First-principles data

Q: What does DFT-LDA give for a Pb_Sc center in rock-salt scandium mononitride (1 of 16 replaced) (remark: doubtful: it includes the strain energy of another functional's geometry)?
A: The substitution energy E_sub is 7.21 eV.

Q: What does DFT (PBEsol) give for a Sn_Ge center (3-fold site) in calcium platinum rhodium germanide Ca₃Pt₂Rh₂Ge₄ in C2/m (1 of 12 replaced)?
A: The average DOS within approximately ±0.4 eV of the Fermi level is 0.416 states/eV per atom.

Q: What does DFT (PBEsol) give for the Ta-Nb-W-Mo compound TaNbW₂Mo₄ in P2/m?
A: The bulk modulus B0 is 270 GPa.

Q: What does DFT-LDA give for the (0001) facet of Ni-Cu-Al compound Ni₃Cu₂Al in P-3m1 (t_film = 12.3 Å)?
A: The average DOS within approximately ±0.2 eV of the Fermi level is 0.940 states/eV per atom.

Task: estimate the HSE12s result for RaNaAgSiS₄ in C2 (remark: doubtful: it includes the strain energy of another functional's geometry).
Answer: E_mix (ref. RaAg₂SiS₄ and RaNa₂SiS₄, both I222) -5.788 meV per atom

Task: estimate the DFT (PBEsol) result for the (10-10) surface of RhPdAs in P-62m (22.3 Å film).
Answer: computed band gap 0.00 eV

Q: What does r2SCAN meta-GGA give for a neutral Ta_Nb center in tantalum niobium silicide TaNb₄Si₃ in C2/c (32 atoms/cell)?
A: The average nearest-neighbor outward relaxation at the defect site is -0.003 Å and the largest atomic shift in the host crystal is 0.009 Å.

Q: What does optB88-vdW give for the (001) facet of eta-AuSn₄ in Ccce (t_film = 13.0 Å) (remark: doubtful: it includes the strain energy of another functional's geometry)?
A: The surface energy per unit area is 0.54 J m-2.

Task: estimate the DFT (PBEsol) result for F substituting for O in BNbO4 in F-43m (1 in 16).
Answer: net μ_spin per cell 1 μB and maximum local spin moment 0.135 μB

Q: What does HSEsol give for Ge substituting for Al (site 4 of 7) in Ru2Pt5AgAl7 in Cm (1 in 21) (remark: doubtful: the cells may differ in a second way, such as a distortion that only some of them made, so their differences needn't come from the stated change)?
A: The average DOS within approximately ±0.4 eV of the Fermi level is 0.410 states/eV per atom.

Q: What does HSE06 hybrid DFT give for a neutral W_Te center (site 4 of 4) in Nb₂WSe₂Te₄ in P3m1 (36-atom simulation cell, with respect to the elemental phases) (remark: doubtful: it includes the strain energy of another functional's geometry)?
A: The defect formation enthalpy ΔHf is 3.57 eV.

Q: What does DFT-LDA give for the (010) facet of platinum nickel silicide PtNi₃Si₄ in P2₁/m (t_film = 8.5 Å)?
A: The average DOS within approximately ±0.2 eV of the Fermi level is 0.328 states/eV per atom.